Computed values

Within revPBE, rutile-type WO2 (100) (t_film = 5.0 Å) is found to have a calculated bandgap energy of 0.00 eV.

Within PBEsol, a neutral Br vacancy in rutile-type CaBr2 [P42/mnm] (24-atom cell, Br-rich) is found to have a defect formation enthalpy ΔH_f of 4.23 eV.

Within HSE06, Sn3PbS4 [Pm-3m, cubic] is found to have a calculated bandgap energy of 0.00 eV.

Within r2SCAN, a neutral Pb monovacancy in Li3Pb [Fm-3m, cubic] (32-atom supercell) is found to have an average nearest-neighbor outward relaxation at the defect site of 0.064 angstrom and a maximum atomic displacement in the host lattice of 0.213 angstrom.

A neutral As monovacancy (next to 2 Ga and 2 In) in In4Ga3As7 [P1, triclinic] (28-atom cell, chemical potentials of the pure elements) was studied in AM05 (remark: doubtful: it includes the strain energy of another functional's geometry), where its defect formation enthalpy ΔH_f equals 2.60 eV.

Within PBE, the (100) surface of W2Mo [C2/m] (14.3 Å film) is found to have a DOS within ~0.2 eV of E_F of 0.793 states/eV per atom.

Within r2SCAN, a 2D sheet of ZrS3 is found to have an average electron effective mass of 0.56 mₑ.

Within r²SCANh, a neutral P monovacancy in LiBeP [P4/nmm, tetragonal] (48-atom supercell) (remark: doubtful: the moment doesn't fit the electron count, so bands are partly filled on this k-mesh) is found to have a calculated largest E_g near the Fermi energy of 1.497 eV, a calculated energy separation between the highest filled and lowest empty states of 0.000 eV, a net spin magnetic moment per cell of 0.500 μB and a maximum spin magnetic moment on a single atom of 0.028 μB.